First-principles data

formula  case  functional  remark  result
gaseous Ni(PH3)  name: (phosphine)nickel  CCSD(T)//ωB97X-D3(BJ)  not checked against measurements  anion vertical detachment energy (the anion is in loosely held pieces) 1.32 eV
gaseous V(NtBu)H3  name: (tert-butylimido)trihydridovanadium  ωB97M-V//ωB97X-D3(BJ)  not checked against measurements; unsure, as CCSD(T) disagrees  anion vertical detachment energy 2.26 eV
gaseous CuCl(NCMe)  name: (acetonitrile)chlorocopper  ωB97M-V//ωB97X-D3(BJ)  not checked against measurements  anion vertical detachment energy (the anion is rearranged) 2.56 eV
gaseous Ru(CO)(PMe3)  name: carbonyl(trimethylphosphine)ruthenium  CCSD(T)//ωB97X-D3(BJ)  not checked against measurements; spin-contaminated  anion vertical detachment energy 0.98 eV
gaseous WI6  name: tungsten hexaiodide  CCSD(T)//ωB97X-D3(BJ)  not checked against measurements; this method's vertical and adiabatic electronic energies are in an impossible order, so at least one is poor; probably a little low, as the bonds to iodine come out too short  anion vertical detachment energy 4.02 eV